With r²SCAN+rVV10, we obtain for C2H2 adsorbed on hydroxylated monoclinic ZrO2(-111) with 4.5 × 10¹⁴ bridging OH per cm² (molecularly adsorbed at 0.75 per nm²) (remark: a bond of the surface opens) a surface deformation energy of 2.06 eV, an E(adsorbate in adsorbed geometry) − E(relaxed free adsorbate) of 2.65 eV, an adsorbate-surface interaction energy E_int at the adsorbed geometry of -5.36 eV, a nonlocal correlation contribution to the adsorption energy (dispersion) of -0.19 eV, a ΔZPVE upon adsorption of 0.14 eV and a maximum harmonic frequency of the adsorbate of 3128 1/cm.
Calculations on NMe3 adsorbed on bare Ru(0001) (molecularly adsorbed at 0.99 per nm²) with r²SCAN+rVV10 yield a surface deformation energy of 0.08 eV, an E(adsorbate in adsorbed geometry) − E(relaxed free adsorbate) of 0.06 eV, an adsorbate-surface interaction energy E_int at the adsorbed geometry of -1.68 eV and a nonlocal correlation contribution to the adsorption energy (dispersion) of -0.52 eV.
With r²SCAN+rVV10, we obtain for Pd(111) with adsorbed HfCl4 and no other surface species or termination layer (molecularly adsorbed at 0.95 per nm²) a surface deformation energy of 0.05 eV, an E(adsorbate in adsorbed geometry) − E(relaxed free adsorbate) of 1.64 eV, an adsorbate-surface interaction energy E_int at the adsorbed geometry of -3.93 eV, a nonlocal correlation contribution to the adsorption energy (dispersion) of -0.75 eV, a ΔZPVE upon adsorption of 0.01 eV and a maximum harmonic frequency of the adsorbate of 350 1/cm.
With r²SCAN+rVV10, we obtain for N2 adsorbed on Si0.5Ge0.5(100), with OH on each dimer's Si and H on its Ge, on alternate sides of the row (coverage 0.82 per nm², intact) (remark: one random arrangement of the alloy) a surface deformation energy of 0.02 eV, an E(adsorbate in adsorbed geometry) − E(relaxed free adsorbate) of 0.00 eV, an adsorbate-surface interaction energy E_int at the adsorbed geometry of -0.17 eV, a nonlocal correlation contribution to the adsorption energy (dispersion) of -0.08 eV, a ΔZPVE upon adsorption of 0.02 eV and a maximum harmonic frequency of the adsorbate of 2434 1/cm.
With r²SCAN+rVV10, we obtain for Ni(111) with adsorbed AlCl3 and no other surface species or termination layer (molecularly adsorbed at 1.20 per nm²) (remark: at best metastable, as a reacted form is lower in r2SCAN+rVV10) a surface deformation energy of 0.11 eV, an E(adsorbate in adsorbed geometry) − E(relaxed free adsorbate) of 1.45 eV, an adsorbate-surface interaction energy E_int at the adsorbed geometry of -3.78 eV, a nonlocal correlation contribution to the adsorption energy (dispersion) of -0.50 eV, a ΔZPVE upon adsorption of 0.00 eV and a maximum harmonic frequency of the adsorbate of 528 1/cm.
Calculations on clean p(2×2) Ge(100) with tilted (buckled) surface dimers and adsorbed Co(CO)3(NO) (molecularly adsorbed at 0.78 per nm²) with r²SCAN+rVV10 yield a surface deformation energy of 0.48 eV, an E(adsorbate in adsorbed geometry) − E(relaxed free adsorbate) of 1.42 eV, an adsorbate-surface interaction energy E_int at the adsorbed geometry of -2.99 eV and a nonlocal correlation contribution to the adsorption energy (dispersion) of -0.39 eV.
Calculations on GaEt3 adsorbed on hydroxylated α-Al2O3(0001), with 15.3 bridging OH per nm² (molecularly adsorbed at 0.73 per nm²) with r²SCAN+rVV10 yield a surface deformation energy of 0.21 eV, an E(adsorbate in adsorbed geometry) − E(relaxed free adsorbate) of 0.59 eV, an adsorbate-surface interaction energy E_int at the adsorbed geometry of -2.09 eV and a nonlocal correlation contribution to the adsorption energy (dispersion) of -0.59 eV.
Calculations on GaEt3 adsorbed on hydroxylated bixbyite In2O3(111), with 3.4 bridging OH per nm² (molecularly adsorbed at 0.56 per nm²) with r²SCAN+rVV10 (remark: at best metastable, as a reacted form is lower in r2SCAN+rVV10) yield a surface deformation energy of 0.17 eV, an E(adsorbate in adsorbed geometry) − E(relaxed free adsorbate) of 0.50 eV, an adsorbate-surface interaction energy E_int at the adsorbed geometry of -2.33 eV and a nonlocal correlation contribution to the adsorption energy (dispersion) of -0.62 eV.
Calculations on HfCl4 on a GaN(0001) slab with 75% as many Cl as top Ga atoms (molecularly adsorbed at 0.95 per nm²) with r²SCAN+rVV10 (remark: the slab has an unscreened polarization field; a bond of the surface opens) yield a surface deformation energy of 1.74 eV, an E(adsorbate in adsorbed geometry) − E(relaxed free adsorbate) of 1.52 eV, an adsorbate-surface interaction energy E_int at the adsorbed geometry of -3.73 eV, a nonlocal correlation contribution to the adsorption energy (dispersion) of -0.49 eV, a ΔZPVE upon adsorption of 0.03 eV and a maximum harmonic frequency of the adsorbate of 389 1/cm.
With r²SCAN+rVV10, we obtain for O2 on the fluorinated rutile SnO2(110) surface carrying 4.7 terminal and 4.7 bridging F atoms per nm² (molecularly adsorbed at 0.78 per nm²) (remark: the gap nearly closes, so it's sensitive to the cell and method) a surface deformation energy of 0.00 eV, an E(adsorbate in adsorbed geometry) − E(relaxed free adsorbate) of 0.00 eV, an adsorbate-surface interaction energy E_int at the adsorbed geometry of -0.16 eV, a nonlocal correlation contribution to the adsorption energy (dispersion) of -0.09 eV, a ΔZPVE upon adsorption of 0.01 eV and a maximum harmonic frequency of the adsorbate of 1561 1/cm.
Calculations on Cu(111) with adsorbed ZrI4 and no other surface species or termination layer (molecularly adsorbed at 1.14 per nm²) with r²SCAN+rVV10 yield a surface deformation energy of 0.25 eV, an E(adsorbate in adsorbed geometry) − E(relaxed free adsorbate) of 2.48 eV, an adsorbate-surface interaction energy E_int at the adsorbed geometry of -5.74 eV, a nonlocal correlation contribution to the adsorption energy (dispersion) of -1.10 eV, a ΔZPVE upon adsorption of 0.00 eV and a maximum harmonic frequency of the adsorbate of 284 1/cm.
With r²SCAN+rVV10, we obtain for HfCp(NMe2)3 adsorbed on diamond(100)-(2×1), with one H on each dimer atom (coverage 0.99 per nm², intact) a surface deformation energy of 0.00 eV, an E(adsorbate in adsorbed geometry) − E(relaxed free adsorbate) of 0.08 eV, an adsorbate-surface interaction energy E_int at the adsorbed geometry of -0.79 eV and a nonlocal correlation contribution to the adsorption energy (dispersion) of -0.70 eV.
Calculations on 2,4-dimethyl-1,3-pentadiene adsorbed on α-cristobalite SiO2(101) with 4.9 single silanols per nm² (molecularly adsorbed at 0.61 per nm²) with r²SCAN+rVV10 yield a surface deformation energy of 0.11 eV, an E(adsorbate in adsorbed geometry) − E(relaxed free adsorbate) of 0.03 eV, an adsorbate-surface interaction energy E_int at the adsorbed geometry of -0.87 eV and a nonlocal correlation contribution to the adsorption energy (dispersion) of -0.35 eV.
Calculations on atomic oxygen on the bare ZrN(100) surface (0.73/nm² coverage) with r²SCAN+rVV10 (remark: the program warned about an electronic state; a bond of the surface opens) yield a surface deformation energy of 1.38 eV, an adsorbate-surface interaction energy E_int at the adsorbed geometry of -7.92 eV, a nonlocal correlation contribution to the adsorption energy (dispersion) of 0.01 eV, a ΔZPVE upon adsorption of 0.07 eV and a maximum harmonic frequency of the adsorbate of 851 1/cm.
With r²SCAN+rVV10, we obtain for atomic H adsorbed on Si(110), with one H on each top Si atom (0.80/nm² coverage) (remark: at best metastable, as a reacted form is lower in r2SCAN+rVV10; a bond of the surface opens) a surface deformation energy of 2.29 eV, an adsorbate-surface interaction energy E_int at the adsorbed geometry of -3.24 eV, a nonlocal correlation contribution to the adsorption energy (dispersion) of 0.00 eV, a ΔZPVE upon adsorption of 0.21 eV and a maximum harmonic frequency of the adsorbate of 2113 1/cm.
With r²SCAN+rVV10, we obtain for HfCp(NMe2)3 adsorbed on bare cubic TaN(100), distorted (molecularly adsorbed at 0.65 per nm²) (remark: the thin slab distorts; the surface is metastable, as it has a lower form; a bond of the surface opens) a surface deformation energy of 2.61 eV, an E(adsorbate in adsorbed geometry) − E(relaxed free adsorbate) of 3.85 eV, an adsorbate-surface interaction energy E_int at the adsorbed geometry of -10.19 eV and a nonlocal correlation contribution to the adsorption energy (dispersion) of -1.36 eV.
With r²SCAN+rVV10, we obtain for W(CO)6 adsorbed on hydroxylated hexagonal La2O3(0001), with 10.0 OH per nm² (coverage 0.83 per nm², intact) (remark: one of several forms of this termination; the surface is metastable, as it has a lower form; a bond of the surface opens) a surface deformation energy of 2.67 eV, an E(adsorbate in adsorbed geometry) − E(relaxed free adsorbate) of 2.29 eV, an adsorbate-surface interaction energy E_int at the adsorbed geometry of -6.45 eV and a nonlocal correlation contribution to the adsorption energy (dispersion) of -0.56 eV.
Calculations on SiMe2(NMe2)2 adsorbed on 4H-SiC(0001), with one OH on each top Si atom (molecularly adsorbed at 1.02 per nm²) with r²SCAN+rVV10 (remark: an idealized termination) yield a surface deformation energy of 0.15 eV, an E(adsorbate in adsorbed geometry) − E(relaxed free adsorbate) of 0.13 eV, an adsorbate-surface interaction energy E_int at the adsorbed geometry of -0.87 eV and a nonlocal correlation contribution to the adsorption energy (dispersion) of -0.46 eV.
Calculations on atomic H adsorbed on amorphous Si2N2O with 1.7 NH2, 3.4 OH and 3.4 NH per nm² (0.85/nm² coverage) with r²SCAN+rVV10 (remark: one small patch, and a learned potential made the glass; the surface is metastable, as it has a lower form) yield a surface deformation energy of 0.01 eV, an adsorbate-surface interaction energy E_int at the adsorbed geometry of -0.18 eV, a nonlocal correlation contribution to the adsorption energy (dispersion) of -0.05 eV, a ΔZPVE upon adsorption of 0.05 eV and a maximum harmonic frequency of the adsorbate of 399 1/cm.
Calculations on the AlCl3/RuO2(110) adsorption system with a bare substrate (molecularly adsorbed at 0.85 per nm²) with r²SCAN+rVV10 (remark: the slab's magnetism is unchecked; the slab's magnetism is probably much exaggerated) yield a surface deformation energy of 0.93 eV, an E(adsorbate in adsorbed geometry) − E(relaxed free adsorbate) of 2.58 eV, an adsorbate-surface interaction energy E_int at the adsorbed geometry of -6.71 eV, a nonlocal correlation contribution to the adsorption energy (dispersion) of -0.55 eV, a ΔZPVE upon adsorption of 0.04 eV and a maximum harmonic frequency of the adsorbate of 568 1/cm.
With r²SCAN+rVV10, we obtain for NH3 adsorbed on AlN(0001), with OH on three in four of the top Al atoms and H2O on the rest (coverage 1.00 per nm², intact) (remark: the slab has an unscreened polarization field; the surface is metastable, as it has a lower form; at best metastable, as a reacted form is lower in r2SCAN+rVV10) a surface deformation energy of 0.21 eV, an E(adsorbate in adsorbed geometry) − E(relaxed free adsorbate) of 0.01 eV, an adsorbate-surface interaction energy E_int at the adsorbed geometry of -0.70 eV, a nonlocal correlation contribution to the adsorption energy (dispersion) of -0.11 eV, a ΔZPVE upon adsorption of 0.09 eV and a maximum harmonic frequency of the adsorbate of 3604 1/cm.
Calculations on atomic N adsorbed on a free monolayer of h-BN (coverage 0.74 per nm²) with r²SCAN+rVV10 yield a surface deformation energy of 1.02 eV, an adsorbate-surface interaction energy E_int at the adsorbed geometry of -1.24 eV, a nonlocal correlation contribution to the adsorption energy (dispersion) of -0.08 eV, a ΔZPVE upon adsorption of 0.09 eV and a maximum harmonic frequency of the adsorbate of 1161 1/cm.
Calculations on HCOOH adsorbed on bare monoclinic WO3(001) (coverage 0.92 per nm², intact) with r²SCAN+rVV10 yield a surface deformation energy of 0.30 eV, an E(adsorbate in adsorbed geometry) − E(relaxed free adsorbate) of 0.10 eV, an adsorbate-surface interaction energy E_int at the adsorbed geometry of -1.68 eV, a nonlocal correlation contribution to the adsorption energy (dispersion) of -0.25 eV, a ΔZPVE upon adsorption of 0.06 eV and a maximum harmonic frequency of the adsorbate of 3136 1/cm.
Calculations on ZrCp(NMe2)3 adsorbed on bare Cu2O(111) (molecularly adsorbed at 0.81 per nm²) with r²SCAN+rVV10 (remark: partly dissociated, with a bond stretched by over 18%; distant slab atoms move, so it may depend on the cell's size; the surface is metastable, as it has a lower form) yield a surface deformation energy of 1.08 eV, an E(adsorbate in adsorbed geometry) − E(relaxed free adsorbate) of 2.41 eV, an adsorbate-surface interaction energy E_int at the adsorbed geometry of -6.66 eV and a nonlocal correlation contribution to the adsorption energy (dispersion) of -1.11 eV.